Calculations on Mn3O4F2 in Cm with HSE yield a calculated Eg (direct) of 2.33 eV.

With HSE, we obtain for monoclinic CsNaTiS3 in C2/c a calculated Eg (direct) of 2.33 eV and a calculated fundamental gap including spin–orbit effects of 2.33 eV.

Calculations on orthorhombic LiNiSnO4 in Imma with HSE yield a calculated Eg (direct) of 2.38 eV and a calculated fundamental gap including spin–orbit effects of 2.05 eV.

Calculations on C7H9NO in Pc with HSE yield a calculated Eg (direct) of 4.78 eV and a calculated fundamental gap including spin–orbit effects of 4.68 eV.

With HSE, we obtain for Ba6P2N in P21/c a calculated Eg (direct) of 0.30 eV.

With HSE, we obtain for Li3AsO4·8H2O in P1 a calculated Eg (direct) of 6.52 eV and a calculated fundamental gap including spin–orbit effects of 6.47 eV.

Calculations on C4H9NaO7 in P-1 with HSE yield a calculated Eg (direct) of 4.50 eV and a calculated fundamental gap including spin–orbit effects of 4.50 eV.

Calculations on monoclinic C17H15N3O3 in Cc with HSE yield a calculated Eg (direct) of 3.07 eV and a calculated fundamental gap including spin–orbit effects of 3.07 eV.

Calculations on monoclinic Ag3TiF9 in Cc with HSE yield a calculated Eg (direct) of 1.08 eV.

Calculations on monoclinic NaAlH2 in Pm with HSE yield a calculated Eg (direct) of 1.85 eV and a calculated fundamental gap including spin–orbit effects of 1.25 eV.

Calculations on BiCu3O2(SeO3)2Br in Pmmn with r²SCAN+U+rVV10 yield a calculated Eg (direct) of 1.71 eV and a calculated fundamental gap including spin–orbit effects of 1.53 eV.

With HSE, we obtain for orthorhombic NiInPaS3 in Cmcm a calculated Eg (direct) of 1.32 eV, a calculated fundamental gap including spin–orbit effects of 1.09 eV and a calculated minimum direct band gap with spin-orbit coupling of 1.24 eV.

With HSE, we obtain for monoclinic Na2CdSi2S6 in Cc a calculated Eg (direct) of 4.10 eV and a calculated fundamental gap including spin–orbit effects of 4.10 eV.

Calculations on cubic Ra2PbHfO6 in Fm-3m with HSE yield a calculated Eg (direct) of 3.51 eV, a calculated fundamental gap including spin–orbit effects of 3.40 eV and a calculated minimum direct band gap with spin-orbit coupling of 3.54 eV.

With HSE, we obtain for orthorhombic Na2(SH)(SeH) in Pmc2_1 a calculated Eg (direct) of 4.00 eV and a calculated fundamental gap including spin–orbit effects of 3.77 eV.

Calculations on rhombohedral TlErIn2Br6 in R3 with HSE (remark: 4f levels left out) yield a calculated Eg (direct) of 3.65 eV.